Calculated properties

## thermal ALD of Al3Ti on Al-terminated Al3Ti(110) from Ti(CH3)Cl3, then Al(CH3)2Cl, then H2, doses: 10 Pa for 2 s then 100 Pa for 10 s then 100 Pa for 10 s, with 5 s purges
a mean-field microkinetic model on r2SCAN+rVV10//rev-vdW-DF2 (worse than guessing on published processes) results
remark: this model missed its lab check; growth from the precursor alone may be false; the model has no sink for the precursor's carbon, so any that stays limits growth; saturation is unsure, as dense layers rebuild the surface; no growth of Al3Ti, with solid TiC favoured; that may be false, as this functional puts deposition too far uphill; the outcome rests on a by-product's vapour pressure, which is very unsure
net Al GPC at 200 °C: 0.19 atoms/nm²
net Ti GPC at 200 °C: 0.14 atoms/nm²

## thermal ALD of CuAl2 on Al/Cu-terminated θ-CuAl2(101) from Cu(P(CH3)3)Cp, then Al(CH3)2Cl, then H2, doses: 10 Pa for 2 s then 100 Pa for 10 s then 100 Pa for 10 s, with 5 s purges
a mean-field microkinetic model on rev-vdW-DF2 (worse than guessing on published processes) results
remark: this model missed its lab check; the precursor already loosens a ligand as it lands; the model has no sink for the precursor's carbon, so any that stays limits growth; saturation is unsure, as dense layers rebuild the surface; self-limited growth, off the film's composition; the amount may depend on the film's assumed reach; growth that counts as self-limited may still rise with the dose
net Al GPC at 400 °C: 33 atoms/nm²
net Cu GPC at 400 °C: 30 atoms/nm²

## thermal atomic layer deposition of NiAl from Ni(CH2CHCH2)2, followed by Al(CH3)3 and then H2, on the Al-terminated NiAl(100) surface, doses: 10 Pa for 2 s then 100 Pa for 10 s then 100 Pa for 10 s, with 5 s purges
a mean-field microkinetic model on RPBE//rev-vdW-DF2 (worse than guessing on published processes) results
remark: this model missed its lab check; growth from the precursor alone may be false; the model has no sink for the precursor's carbon, so any that stays limits growth; the cycles deposit an excess of the co-reactant's metal, with solid C favoured; the co-reactant alone keeps depositing its own metal
net Al GPC at 400 °C: 12 atoms/nm²
net Ni GPC at 400 °C: 0.025 atoms/nm²

## thermal ALD of CoAl on Al/Co-terminated CoAl(110) from Co2(CO)8, then Al(N(CH3)2)3, then H2, doses: 10 Pa for 2 s then 100 Pa for 10 s then 100 Pa for 10 s, with 5 s purges
a mean-field microkinetic model on RPBE//rev-vdW-DF2 (worse than guessing on published processes) results
remark: this model missed its lab check; growth from the precursor alone may be false; the model has no sink for the precursor's carbon, so any that stays limits growth; unlimited, CVD-like growth from an endless supply of gas, off the film's composition, with solid C favoured
net Al GPC at 300 °C: 0.013 atoms/nm²

## thermal ALD of Ni2Al3 on Al-terminated Ni2Al3(10-11) from Ni(EtCp)2, then Al(CH3CH(CH2)CH3)3, doses: 10 Pa for 2 s then 100 Pa for 10 s, with 5 s purges
a mean-field microkinetic model on r2SCAN+rVV10//rev-vdW-DF2 (worse than guessing on published processes) results
remark: this model missed its lab check; the model has no sink for the precursor's carbon, so any that stays limits growth; no growth of Ni2Al3, with solid Al4C3 favoured; that may be false, as this functional puts deposition too far uphill; the co-reactant alone keeps depositing its own metal
net Al GPC at 100 °C: 0.17 atoms/nm²
net Ni GPC at 100 °C: 0.00 atoms/nm²